formula & space group & system & method & result \\
\hline
Pb4Ta2O9 & P63/m & - & MACE-MPA-0 (machine-learned potential) & isotropic shear modulus μ (Hill approximation) 24.40 GPa; Hill-averaged Young's modulus 67.00 GPa; elastic stiffness constant C11 139.7 GPa; elastic stiffness constant C12 93.85 GPa; elastic stiffness constant C13 62.07 GPa; elastic stiffness constant C33 101.0 GPa \\
MoRuNi2 & I-4m2 & - & BEEF-vdW & DOS within ~0.2 eV of EF 1.040 states/eV per atom; average vF 2.614 10⁵ m/s \\
GdGa3O6 & R3 & -2.4% [0001] uniaxial strain & DFT-PBEsol & mean atomic volume 10.6 Å³ per atom \\
BaSr2Si6 & R-3 & - & DFT-r2SCAN & formation enthalpy -0.41 eV/atom \\
La2InCd & P4/mmm & - & DFT-r2SCAN & mean atomic volume 30.8 Å³ per atom \\
NaInBr4 & I-4 & - & DFT-HSE06 & calculated minimum direct band gap 4.365 eV \\
Zn5Se2Te3 & R3m & - & Stillinger-Weber (force field) & isotropic shear modulus μ (Hill approximation) 28.04 GPa; Hill-averaged Young's modulus 74.17 GPa; elastic stiffness constant C11 121.8 GPa; elastic stiffness constant C12 57.32 GPa; elastic stiffness constant C13 44.00 GPa; elastic stiffness constant C33 99.34 GPa \\
HgZn4Te5 & I-4m2 & 6 GPa & DFT-HSE06 & unit-cell parameter a 4.247 Å; unit-cell parameter c 30.21 Å; ρ 6.704 g/cm³; average nearest-neighbor distance 2.591 Å; shortest Hg–X distance (X in the first shell) 2.727 Å; d_max from Hg to its first coordination shell 2.727 Å \\